1. YCuSe2 (space group R-3m): MACE-MPA-0 (machine-learned potential) E_form -1.14 eV atom⁻¹
2. BaAgGe3 (space group I4mm): PET-OMAD-S (machine-learned potential) volume 22.4 Å^3/atom
3. TaPt (space group P4/mmm): r2SCAN (ρλ)_ab 8.429 10⁻¹⁶ Ω m², product of resistivity and electron mean free path along the c direction 9.916 10⁻¹⁶ Ω m²
4. W3N2 (space group R-3m): r²SCAN+rVV10 E_form -0.32 eV atom⁻¹
5. CoRhSi4 (space group I422): HSE06 calculated electronic band gap 0.00 eV
6. Cs2NaCdF6 (space group Fm-3m): HSE06 (remark: without LO-TO splitting) highest Γ-point phonon frequency 389 cm⁻¹
7. Zn3SSeTe (space group Cm), +1.12% [001]/[010] shear strain: r²SCANh calculated Eg^dir 2.205 eV
8. BaCuAlSi2 (space group I-4m2): HSE12s calculated electronic band gap 0.00 eV
9. ordered CdS0.75Te0.25 (space group Cm), ε_[100] = -0.5%, uniaxial: HSEsol+SOC calculated electronic band gap 1.15 eV
10. ScZrN (space group P3m1): HSE06 DOS within ~0.2 eV of EF 0.480 states/eV per atom, average band velocity magnitude at EF 3.276 10⁵ m/s, elastic stiffness constant C11 298.3 GPa, elastic stiffness constant C12 58.87 GPa, elastic stiffness constant C13 54.68 GPa, elastic stiffness constant C33 246.9 GPa
11. ordered HgIn0.5Al0.5Br2 (space group P1), at the lattice parameters of Hg2InAlCl4: PBEsol calculated Eg^dir 1.015 eV
12. ordered Sn0.6Ge0.4 (space group Imm2), pressure: 1 GPa: PBEsol calculated electronic band gap 0.00 eV
13. ordered GeS0.25Te0.75 (space group R-3m): PBEsol (remark: without LO-TO splitting) highest Γ-point phonon frequency 203 cm⁻¹
14. Ti3Zn2In (space group P4/mmm): PBEsol K0 118 GPa
15. BeMgSn2As4 (space group I-42m): rVV10 GH 28.11 GPa, aggregate Young's modulus Y (VRH) 71.61 GPa, elastic stiffness constant C11 82.69 GPa, elastic stiffness constant C12 39.22 GPa, elastic stiffness constant C13 40.74 GPa, elastic stiffness constant C33 69.84 GPa
16. Y2HfNiCu2Al3 (space group Amm2): HSE12s calculated electronic band gap 0.00 eV